A neutral aluminum-on-niobium antisite (AlNb) in Nb-Au-Al compound NbAuAl2 (P4/mmm) (32 atoms/cell) was studied in HSE03, where its density of states within about 0.4 eV of the Fermi level equals 0.341 states/eV per atom.